crystal & symmetry & method & magnetic moment [Bohr magnetons per atom] \\
\hline
orthorhombic Cs$_2$KOsO$_4$(O$_2$) & Imm2 & r2SCAN meta-GGA & 0.00 \\
monoclinic TlMnF$_4$ & C2/c & DFT (PBE) & 0.67 \\
orthorhombic CsGaO$_2$ & Cmce & r2SCAN meta-GGA & 0.00 \\
monoclinic potassium tetrafluoromanganate(III) & P2$_1$/c & DFT (PBE) & 0.67 \\